GaInCu2Te2Se2 (C2), (110) surface, top layer Te, then In, from the bulk band edges; hybrid DFT (HSE06); ionization energy: 5.2 eV
Ni2P2O7 (C2/m), (11-1) surface, top layer 2 O, then P, from the bulk band edges; hybrid DFT (HSE06); ionization energy: 10.3 eV